Calculated properties

According to r²SCAN, Os substituting for Fe in Ba3RuFe2O9 (space group P-3m1) (1 in 4) (remark: doubtful) has a spin polarization near E$_F$ of 33.47 % and a net spin magnetisation per cell of 22.88 Bohr magnetons.
At the HSE06 level, AuNbTi (space group No. 129) shows a density of states N(E) averaged over approximately E$_F$ ± 0.4 eV of 0.705 states/eV per atom.
According to OFR2, a neutral Mn vacancy in Mn$_2$SCl$_2$ (space group No. 12) (30-atom cell) has a calculated largest gap near E$_F$ of 0.615 eV and a calculated electronic gap between occupied and empty levels of 0.172 eV.
At the PET-MAD-S 1.6 (machine-learned potential) level, Zr replacing Sr in Zn$_4$SrSi$_3$ (space group No. 123) (1 in 4) shows an energy of substitution of 2.0 eV.
According to PBEsol, AlW$_4$Ta$_5$(101) (space group No. 123) (9.6 Å film) has a density of states N(E) averaged over approximately E$_F$ ± 0.2 eV of 0.737 states/eV per atom.
At the HSE06 level, Ga$_2$Ba$_3$(110) (space group No. 15) (6.1 Å film) shows a calculated band gap of 0.0 eV.
At the r²SCAN level, a neutral Cu vacancy (site 3 of 3) in Ga$_3$ZnCu$_4$Ca$_2$ (space group No. 115) (30-atom cell) shows a mean outward displacement of first-shell atoms from the defect site of -0.017 angstrom and a maximum change in position of a host atom of 0.444 angstrom.
At the HISS level, Co$_4$FeGe(110) (space group No. 12) (12.6 Å film) (remark: doubtful) shows a workfunction of 4.1 eV.
According to r²SCAN, InBiS2 (space group P21/m) has a V/N of 26 Å^3/atom.
According to PBEsol, TaSi$_2$C$_3$(11$\bar{2}$0) (space group No. 156) (8.5 Å film) has a density of states N(E) averaged over approximately E$_F$ ± 0.2 eV of 0.392 states/eV per atom.
At the HSEsol level, ZnIr$_3$V$_2$ (space group No. 123) shows a density of states N(E) averaged over approximately E$_F$ ± 0.4 eV of 0.619 states/eV per atom.
According to WC, CuBa$_2$LiP$_2$(11$\bar{2}$0) (space group No. 187) (6.4 Å film) (remark: doubtful: it includes the strain energy of another functional's geometry) has a γ$_{surf}$ of 0.9 J m⁻².
At the r²SCAN level, the (100) surface of La2NiAl4Ge2 (space group I4/mmm) (4.2 Å film) shows a workfunction of 3.7 eV.
At the PBEsol level, Al$_4$Ni$_2$PtCu (space group No. 12) shows a V/N of 13 Å^3/atom.
According to SCAN+rVV10, the (10-10) surface of DyAgSn (space group P63mc) (4.1 Å film) has a spin polarization near E$_F$ of -65.59 % and a largest single-site spin moment (m$_{max}$) of 4.519 Bohr magnetons.
At the SG4 level, a neutral Ti-on-Hf antisite (site 2 of 3) in Hf5TiC2N4 (space group P-3m1) (36-atom cell) shows a density of states N(E) averaged over approximately E$_F$ ± 0.4 eV of 0.281 states/eV per atom.
According to vdW-DF-cx, SnFeRuZr(110) (space group No. 216) (11.1 Å film) (remark: doubtful: it includes the strain energy of another functional's geometry) has a γ$_{surf}$ of 2.3 J m⁻².
At the MACE-MPA-0 (machine-learned potential) level, GaGeO$_3$ (space group No. 162) shows a G$_{VRH}$ of 59.30 GPa, a Hill Young's modulus E$_H$ of 154.1 GPa, a C$_{11}$ of 237.9 GPa, a C$_{12}$ of 94.69 GPa, a C$_{13}$ of 69.10 GPa and a C$_{33}$ of 216.4 GPa.
According to HSE06, LaIrAl (space group Pnma) has a density of states N(E) averaged over approximately E$_F$ ± 0.4 eV of 0.481 states/eV per atom.
According to PBEsol, EuCdSn (space group P63mc) has an a of 4.887 angstrom and a unit-cell parameter c of 7.587 angstrom.
At the PBEsol level, FeCu$_2$SiSe$_4$ (space group No. 42) (remark: not the ground state) shows a V/N of 20 Å^3/atom.
At the HSE06 level, Sn$_4$PbSeTe$_4$(100) (space group No. 139) (4.4 Å film) shows a conduction band minimum below the vacuum level of 3.5 eV.
According to r²SCAN, Ni$_4$Pd$_3$Pt(100) (space group No. 139) (5.7 Å film) has a magnetic moment per atom of 0.7 μB per atom.
At the DD-RSH-CAM level, HgPbK$_2$Cl$_6$ (space group No. 146) shows a calculated largest gap near E$_F$ of 4.093 eV and a calculated electronic gap between occupied and empty levels of 4.093 eV.
According to HSE06, the (110) surface of FrTlCl3 (space group Fm-3m) (11.7 Å film) has a calculated direct band gap of 1.976 eV.
According to vdW-DF, a neutral W vacancy in W$_2$V$_2$CN$_3$ (space group No. 42) (24-atom cell, from the pure elements) (remark: doubtful: it includes the strain energy of another functional's geometry) has a formation enthalpy of 1.7 eV.
At the r²SCAN level, SnInI$_3$(110) (space group No. 12) (17.2 Å film) shows a conduction band minimum below the vacuum level of 3.7 eV.
According to r²SCAN, In substituting for Si in Sc4Ga3Si (space group Pmm2) (1 in 4) has an energy of substitution of 1.1 eV.
At the r²SCAN level, V6WO12 (space group R-3) shows a density of states N(E) averaged over approximately E$_F$ ± 0.4 eV of 0.297 states/eV per atom, a spin polarization near E$_F$ of 99.84 % and a largest single-site spin moment (m$_{max}$) of 1.603 Bohr magnetons.
According to r2SCAN+SOC, TiWHf$_2$C$_4$(11$\bar{2}$0) (space group No. 160) (4.7 Å film) has a density of states N(E) averaged over approximately E$_F$ ± 0.2 eV of 0.420 states/eV per atom.
According to PBEsol+U, americium oxychloride(100) (space group No. 129) (9.9 Å film) has a largest single-site spin moment (m$_{max}$) of 5.353 Bohr magnetons.
According to HSE06, Ti4FeRu3Al8 (space group P-43m) has a calculated density of 5.729 g/cm³, an average nearest-neighbor distance ⟨d$_{NN}$⟩ of 2.602 angstrom, an a of 6.056 angstrom, an average bond length from Ru to its 8 closest atoms of 2.634 angstrom and an average bond length from Fe to its 8 closest atoms of 2.589 angstrom.